First-principles data

[PBEsol] Mg3ZnO (Pm-3m): formation energy per atom = -0.9 eV per atom
[r2SCAN+rVV10] PdNi₃Si₄ (Amm2): formation energy per atom = -0.4 eV per atom
[rVV10] Y₄AsP₂Se (P2/m): formation energy per atom = -1.7 eV per atom
[r2SCAN] Pt5Sn (P-62m): formation energy per atom = -0.2 eV per atom
[LDA] Mg₂PbSnS₄ (Pmm2): formation energy per atom = -1.0 eV per atom
[PBEsol] CsKGeCl6 (F-43m): formation energy per atom = -1.5 eV per atom
[PBEsol] CaMg₅N₂Bi₂ (I4/mmm): formation energy per atom = -0.7 eV per atom
[PBEsol] CdSnF₆ (P312): formation energy per atom = -2.4 eV per atom
[r2SCAN] Al₃Ga₂N₄As (R3m): formation energy per atom = -0.9 eV per atom
[PET-OMAD-S (machine-learned potential)] ScZr₂ZnCu₂Al₃ (Amm2): formation energy per atom = -0.4 eV per atom
[LDA] Mg2In2Se3Te2 (P-3m1): formation energy per atom = -0.7 eV per atom
[rVV10] Bi₃SbTe₄S₂ (Pm): formation energy per atom = -0.3 eV per atom
[HSE06] Ba2CaRuS6 (I4/m): formation energy per atom = -1.4 eV per atom
[HSE06] VCoAs (P4/nmm): formation energy per atom = -0.1 eV per atom
[r2SCAN] Ag₂HgSiS₂Te₂ (Fmm2): formation energy per atom = -0.3 eV per atom
[r2SCAN+SOC] HfNb₃Mo₂N₆ (P3m1): formation energy per atom = -1.0 eV per atom